First-principles data

r2SCAN+rVV10 predicts that NiCrO3 (R3c) has a calculated density of 5.70 g cm⁻³, an E_compound − E_competing phases of 11 meV atom⁻¹, a cohesive energy of the solid of 5.26 eV atom⁻¹ and a DOS at E_F of 0.19 per eV per atom.
r2SCAN meta-GGA predicts that Y3GaI3 (P-31m) has a calculated density of 4.77 g cm⁻³, an E_compound − E_competing phases of 55 meV atom⁻¹, a cohesive energy of the solid of 3.88 eV atom⁻¹ and a DOS at E_F of 0.15 per eV per atom.
r2SCAN meta-GGA gives LiV₃S₄ (P3̄m1) a calculated density of 3.80 g cm⁻³, an E_compound − E_competing phases of 8 meV atom⁻¹, a cohesive energy of the solid of 4.77 eV atom⁻¹ and a DOS at E_F of 0.39 per eV per atom.
r2SCAN+rVV10 predicts that potassium hexachlorotechnetate(IV) (P3̄m1) has a calculated density of 2.83 g cm⁻³, an E_compound − E_competing phases of 28 meV atom⁻¹ and a cohesive energy of the solid of 3.50 eV atom⁻¹.